DFT results

1. ordered GeS0.5Se0.5 in P2_1/m, nanosheet, 2-layer: SCAN electron affinity (EA) 3.5 eV
2. Mo2Se7TeTi2, nanosheet: revPBE (remark: doubtful) electron affinity (EA) 5.2 eV